Computed values

We ran harmonic transition-state theory on RPBE//rev-vdW-DF2 on breakdown of SiCl2(CH3)2 already adsorbed on iridium (111) into SiCl2CH3* and CH3* (remark: a lower path, on which other bonds change too, may exist; further bonds break past the saddle) and found that its log10 of the backward rate constant in s⁻¹ (300 °C, per site at unit coverages) is -7.5 and its log10 of the reaction probability per collision from the gas (300 °C) is -22.1.

We ran harmonic transition-state theory on RPBE//rev-vdW-DF2 on the elementary step cyclo[C(CH2CH3)CH2CH2CH2CH]* → cyclo[C(CH2CH3)CH2CH2CHCH]* + H* on the Al/Ni-terminated NiAl(110) surface and found that its log10 of the backward rate constant in s⁻¹ (300 °C, per site at unit coverages) is 8.8 and its log10 of the reaction probability per collision from the gas (300 °C) is -17.3.

We ran harmonic transition-state theory on rev-vdW-DF2 on the surface reaction SiHCl2(ads) → SiHCl(ads) + Cl(ads) on ScSi(010) with mixed Sc/Si termination (c < a < b) (remark: this method missed its lab check on barriers; the program warned about an electronic state; no saddle was found on the path; a reactant or product has no intact minimum; further bonds break past the saddle) and found that its log10 of the backward rate constant in s⁻¹ (300 °C, per site at unit coverages) is 7.3.

We ran harmonic transition-state theory on rev-vdW-DF2 on the reaction NH2* + NH* → NH3* + N* on Mo/N-terminated β-Mo2N(001) (remark: this method missed its lab check on barriers; the program warned about an electronic state) and found that its log10 of the backward rate constant in s⁻¹ (300 °C, per site at unit coverages) is 5.6.

When breakdown of Ru(CO)3 already adsorbed on ruthenium (10-11) into Ru(CO)2* and CO* is calculated with harmonic transition-state theory on rev-vdW-DF2 (remark: this method missed its lab check on barriers; the barrier may be too low, as DFT didn't follow the whole path; an earlier saddle may be higher), the log10 of the backward rate constant in s⁻¹ (300 °C, per site at unit coverages) is 6.6.

We ran harmonic transition-state theory on r²SCAN+rVV10//rev-vdW-DF2 on SiHI3* dissociation into SiHI2* and I* on the Si-terminated C49-TiSi2(021) surface (a < c < b) (remark: the same calculation in rev-vdW-DF2 missed its lab check on barriers; the surface itself rearranges; the saddle is mainly another motion than the bond's breaking) and found that its log10 of the backward rate constant in s⁻¹ (300 °C, per site at unit coverages) is -4.5.

When the surface reaction Si3H8_ads + Br_ads → SiH3SiH2SiH2_ads + HBr_ads on Si-terminated Mo5Si3(110) is calculated with harmonic transition-state theory on rev-vdW-DF2 (remark: this method missed its lab check on barriers; a bond is so stretched that an adsorbate may be little more than its pieces; only an estimate, as no saddle converged; a reactant or product has no intact minimum), the log10 of the backward rate constant in s⁻¹ (300 °C, per site at unit coverages) is 13.1.

We ran harmonic transition-state theory on r²SCAN+rVV10//rev-vdW-DF2 on *SiH2 → *SiH + *H over Rh(111) (remark: the same calculation in rev-vdW-DF2 missed its lab check on barriers; the slab's lower magnetic state isn't used; further bonds break past the saddle) and found that its log10 of the backward rate constant in s⁻¹ (300 °C, per site at unit coverages) is 9.0.

We ran harmonic transition-state theory on r²SCAN+rVV10//rev-vdW-DF2 on the reaction Al(CH3)3* + RuCl2(CO)3* → Al(CH3)3Cl* + RuCl(CO)3* on Al-terminated RuAl(100) (remark: the same calculation in rev-vdW-DF2 missed its lab check on barriers; an adsorbate has partly split; no saddle, as the path falls straight to the products) and found that its log10 of the backward rate constant in s⁻¹ (300 °C, per site at unit coverages) is 7.4.

When the reaction Al(acac)I2* → AlI2* + acac* on Al-terminated θ-CuAl2(001) (acac: acetylacetonate) is calculated with harmonic transition-state theory on RPBE//rev-vdW-DF2 (remark: the surface itself rearranges; DFT didn't follow the whole path), the log10 of the backward rate constant in s⁻¹ (300 °C, per site at unit coverages) is 3.4.

We ran harmonic transition-state theory on rev-vdW-DF2 on the reaction AlI2* + CoCl2* → AlClI2* + CoCl* on the Al/Co-terminated CoAl(110) surface (remark: this method missed its lab check on barriers; an adsorbate has partly split; the program warned about an electronic state; close to its periodic image, so may depend on the cell's size; only an estimate, as no saddle converged; further bonds break past the saddle) and found that its log10 of the backward rate constant in s⁻¹ (300 °C, per site at unit coverages) is 6.1.

When the reaction Zn(C2H5)Cl* → ZnCl* + C2H5* on Ni(111) is calculated with harmonic transition-state theory on RPBE//rev-vdW-DF2 (remark: only an estimate, as no saddle converged; a reactant or product has no intact minimum), the log10 of the backward rate constant in s⁻¹ (300 °C, per site at unit coverages) is 5.1.

When the elementary step Ti(CH3)Br3* + * → TiBr3* + CH3* on Al-terminated Al3Ti(110) is calculated with harmonic transition-state theory on r²SCAN+rVV10//rev-vdW-DF2 (remark: the same calculation in rev-vdW-DF2 missed its lab check on barriers; may include the slab's own magnetism; the program warned about an electronic state; a stray imaginary mode, so a lower structure may lie near; no saddle was found on the path), the log10 of the backward rate constant in s⁻¹ (300 °C, per site at unit coverages) is 11.2.

When the reaction MoO2Br2* → MoOBr2* + O* on Mo(110) precovered with 8.0 O per nm² (1.12 nm² cell) is calculated with harmonic transition-state theory on RPBE//rev-vdW-DF2 (remark: the barrier may be far too high, as the path may not begin at the reactant's lowest pose; the saddle has no imaginary mode on a rigid slab; the layer rearranges into a higher form than its reference, and a lower one may exist), the log10 of the backward rate constant in s⁻¹ (300 °C, per site at unit coverages) is 6.3 and the log10 of the reaction probability per collision from the gas (300 °C, if the layer doesn't block it) is 0.0.

We ran harmonic transition-state theory on RPBE//rev-vdW-DF2 on *SiH3I → *SiH3 + *I over Cu(111) and found that its log10 of the backward rate constant in s⁻¹ (300 °C, per site at unit coverages) is 2.9 and its log10 of the reaction probability per collision from the gas (300 °C) is -7.6.

We ran harmonic transition-state theory on RPBE//rev-vdW-DF2 on SiI3* dissociation to SiI2* + I* on Ni-terminated δ-Ni2Si(100) (cell axes ordered b < a < c) (remark: a bond is so stretched that an adsorbate may be little more than its pieces; no saddle was found on the path) and found that its log10 of the backward rate constant in s⁻¹ (300 °C, per site at unit coverages) is 7.7.

We ran harmonic transition-state theory on r²SCAN+rVV10//rev-vdW-DF2 on cleavage of the bond between Ti and the CH3CH(CH2)CH3 ligand in Ti(CH3CH(CH2)CH3)Br3* giving TiBr3* and CH3CH(CH2)CH3* on Al-terminated γ-TiAl(110) (remark: the same calculation in rev-vdW-DF2 missed its lab check on barriers; the energy of spin polarization is rev-vdW-DF2's; the slab's lower magnetic state isn't used) and found that its log10 of the backward rate constant in s⁻¹ (300 °C, per site at unit coverages) is 10.2.

When the reaction AlH2Cl* → AlHCl* + H* on Al/Rh-terminated RhAl(110) is calculated with harmonic transition-state theory on RPBE//rev-vdW-DF2 (remark: a bond is so stretched that an adsorbate may be little more than its pieces; an earlier saddle may be higher), the log10 of the backward rate constant in s⁻¹ (300 °C, per site at unit coverages) is 11.8.

When the reaction WOCl4* + SiI3* → WOCl3* + SiClI3* on Si-terminated tetragonal WSi2(112) is calculated with harmonic transition-state theory on rev-vdW-DF2 (remark: this method missed its lab check on barriers; the surface itself rearranges; an adsorbate has partly split; close to its periodic image, so may depend on the cell's size; the barrier may be far too high, as the path may not begin at the reactant's lowest pose; only an estimate, as no saddle converged; further bonds break past the saddle), the log10 of the backward rate constant in s⁻¹ (300 °C, per site at unit coverages) is 3.7.

When amidinate ligand loss Al(Me-amd)Cl2* → AlCl2* + Me-amd* on mixed Al/Sc-terminated Al3Sc(111) (Me-amd: N,N'-dimethylacetamidinate) is calculated with harmonic transition-state theory on optB88-vdW//rev-vdW-DF2 (remark: the same calculation in rev-vdW-DF2 missed its lab check on barriers), the log10 of the backward rate constant in s⁻¹ (300 °C, per site at unit coverages) is 9.2 and the log10 of the reaction probability per collision from the gas (300 °C) is 0.0.

When the reaction SiCl3F* → SiCl3* + F* on Si-terminated IrSi(011) (axes b < a < c) is calculated with harmonic transition-state theory on RPBE//rev-vdW-DF2 (remark: the path may rise further; only an estimate, as no saddle converged; further bonds break past the saddle), the log10 of the backward rate constant in s⁻¹ (300 °C, per site at unit coverages) is -6.5 and the log10 of the reaction probability per collision from the gas (300 °C) is -15.7.

We ran harmonic transition-state theory on r²SCAN+rVV10//rev-vdW-DF2 on the surface step Ta(CH3)3Cl2* + Al* ⟶ Ta(CH3)3Cl* + AlCl* on Al3Ta(110) terminated by Al (remark: the same calculation in rev-vdW-DF2 missed its lab check on barriers; the path may rise further; only an estimate, as no saddle converged) and found that its log10 of the backward rate constant in s⁻¹ (300 °C, per site at unit coverages) is -2.1.

We ran harmonic transition-state theory on RPBE//rev-vdW-DF2 on the reaction Co(tmeda)Cl2* → CoCl2* + tmeda* on Co(0001) (tmeda: tetramethylethylenediamine) (remark: a lower path, on which other bonds change too, may exist; the barrier may be far too high, as the path may not begin at the reactant's lowest pose; it probably has a faster way to split; only an estimate, as no saddle converged) and found that its log10 of the backward rate constant in s⁻¹ (300 °C, per site at unit coverages) is -1.1 and its log10 of the reaction probability per collision from the gas (300 °C) is -20.3.

We ran harmonic transition-state theory on optB88-vdW//rev-vdW-DF2 on *SiH2I2 → *SiHI2 + *H on NbSi2(10-12) (Si-terminated) (remark: the same calculation in rev-vdW-DF2 missed its lab check on barriers; it probably has a faster way to split; no saddle, as the path falls straight to the products; further bonds break past the saddle) and found that its log10 of the backward rate constant in s⁻¹ (300 °C, per site at unit coverages) is 8.9 and its log10 of the reaction probability per collision from the gas (300 °C) is 0.0.

We ran harmonic transition-state theory on rev-vdW-DF2 on the reaction SiHN(C(CH3)(NCH3))(CH3)* → SiN(C(CH3)(NCH3))(CH3)* + H* on Ni/Si-terminated NiSi(111) (remark: this method missed its lab check on barriers; the surface itself rearranges) and found that its log10 of the backward rate constant in s⁻¹ (300 °C, per site at unit coverages) is 5.7.

We ran harmonic transition-state theory on rev-vdW-DF2 on H loss from SiHI2* to give SiI2* and H* on the Si-terminated (10-11) facet of hexagonal-phase MoSi2 (remark: this method missed its lab check on barriers; the surface itself rearranges; the saddle has no imaginary mode on a rigid slab; the barrier may be too low, as DFT didn't follow the whole path) and found that its log10 of the backward rate constant in s⁻¹ (300 °C, per site at unit coverages) is 7.4.

We ran harmonic transition-state theory on rev-vdW-DF2 on *SiH(CH3)3 → *Si(CH3)3 + *H over W(110) (remark: this method missed its lab check on barriers; it probably has a faster way to split; no saddle was found on the path; a reactant or product has no intact minimum) and found that its log10 of the backward rate constant in s⁻¹ (300 °C, per site at unit coverages) is 5.5.

When the elementary step CH2CH* + * → CH2* + CH* on Si-terminated TaSi2(10-12) is calculated with harmonic transition-state theory on rev-vdW-DF2 (remark: this method missed its lab check on barriers; the surface itself rearranges), the log10 of the backward rate constant in s⁻¹ (300 °C, per site at unit coverages) is 3.9.

We ran harmonic transition-state theory on RPBE//rev-vdW-DF2 on the reaction TiBr4* + SiH3* → TiBr3* + SiH3Br* on Si-terminated TiSi(210) (axes b < c < a) and found that its log10 of the backward rate constant in s⁻¹ (300 °C, per site at unit coverages) is 3.5.

When the reaction Ru(acac)2(CO)2* → Ru(acac)(CO)2* + acac* on Ru/Si-terminated CsCl-type RuSi(110) (acac: acetylacetonate) is calculated with harmonic transition-state theory on RPBE//rev-vdW-DF2 (remark: DFT didn't follow the whole path), the log10 of the backward rate constant in s⁻¹ (300 °C, per site at unit coverages) is -6.2 and the log10 of the reaction probability per collision from the gas (300 °C) is -31.7.

We ran harmonic transition-state theory on rev-vdW-DF2 on the reaction Co(tmeda)Cl2* + SiI3* → Co(tmeda)Cl* + SiClI3* on Co/Si-terminated CoSi(100) (tmeda: tetramethylethylenediamine) (remark: this method missed its lab check on barriers; an adsorbate has partly split; close to its periodic image, so may depend on the cell's size; the barrier may be too low, as DFT didn't follow the whole path; the barrier may be far too high, as the path may not begin at the reactant's lowest pose) and found that its log10 of the backward rate constant in s⁻¹ (300 °C, per site at unit coverages) is 0.6.

When the reaction HCl* → Cl* + H* on Hf/N-terminated HfN(100) is calculated with harmonic transition-state theory on rev-vdW-DF2 (remark: this method missed its lab check on barriers; the program warned about an electronic state; probably too high; no saddle, as the path falls straight to the products; a reactant or product has no intact minimum), the log10 of the backward rate constant in s⁻¹ (300 °C, per site at unit coverages) is -7.4.